silicon (100) surface in the 2×1 reconstruction with one hydrogen atom at each end of every dimer, etch step Br2(g) → Br (held as an anion, near the surface but with no covalent bond to it) + Br (on a further Si and its neighbour Si), with the surface's Si-Si parted (the first reaction of Br2 near the Si-Si dimer bond of (*Si)2(*SiH)SiBr), 1.18 nm² supercell / r²SCAN+rVV10 / Br-Br distance at the transition state (a bond that the reaction breaks) 2.66 Å